optB88-vdW run on Rh3Ca2 in Immm finished: magnetization M = 0.21 μ_B/atom